Simulation summary

AuInSn (space group No. 12), (001) surface, thickness t = 11.6 Å by LDA (remark: doubtful: it includes the strain energy of another functional's geometry) => surface energy 0.50 J/m²
rocksalt sodium bromide (space group No. 225), (001) surface, thickness t = 14.8 Å by PET-MAD-S 1.6+D3(BJ) (machine-learned potential) => surface energy 0.27 J/m²; vs observed: surface energy 0.178 J/m² ((001) face, extrapolated to 0 K, cleavage or contact angle)
L12 PtFe₃, (111) surface, thickness t = 6.5 Å by MACE-MPA-0 (machine-learned potential) => surface energy 1.78 J/m²
AlB2-type CaGa₂, (112̄0) surface, thickness t = 4.3 Å by r2SCAN (remark: doubtful: it includes the strain energy of another functional's geometry) => surface energy 1.03 J/m²
ε-dititanium nitride, (100) surface, thickness t = 9.9 Å by PBE => surface energy 2.78 J/m²
Zr₂N (space group No. 136), (100) surface, thickness t = 13.4 Å by SevenNet-0 (machine-learned potential) => surface energy 1.70 J/m²
rhombohedral tetraaluminium tricarbide (space group No. 166), (112̄0) surface, thickness t = 8.3 Å by PBE (remark: doubtful: it includes the strain energy of another functional's geometry) => surface energy 1.96 J/m²
ordered PbSe₀.₅Te₀.₅ (space group No. 166), (112̄0) surface, thickness t = 6.8 Å by PBEsol => surface energy 0.55 J/m²
NiAl (space group P213), (001) surface, 4.6 Å film by PBE => surface energy 1.77 J/m²
ordered Mg₀.₇₅Zn₀.₂₅Se (space group No. 166), (112̄0) surface, thickness t = 7.6 Å by PBE+D3(BJ) (remark: doubtful: it includes the strain energy of another functional's geometry) => surface energy 0.97 J/m²
VWCN (space group No. 160), (112̄0) surface, thickness t = 6.0 Å by MACE-MPA-0 (machine-learned potential) => surface energy 2.04 J/m²
wurtzite BeO (space group P63mc), (11-20) surface, 5.4 Å film by PBEsol => surface energy 1.56 J/m²
Zr₅CN₄ (space group No. 12), (100) surface, thickness t = 14.0 Å by PET-OMAD-S (machine-learned potential) => surface energy 2.86 J/m²
wurtzite zinc monoselenide (space group No. 186), (101̄0) surface, thickness t = 10.3 Å by PBEsol => surface energy 0.36 J/m²; vs observed: ZnSe (F-43m): surface energy 0.6 J/m² ((110) face, fracture energy, fracture experiments)
tetragonal CuZr₂, (001) surface, thickness t = 5.5 Å by SevenNet-0 (machine-learned potential) => surface energy 1.83 J/m²
rutile osmium(IV) oxide, (001) surface, thickness t = 6.4 Å by LDA (remark: doubtful: it includes the strain energy of another functional's geometry) => surface energy 2.57 J/m²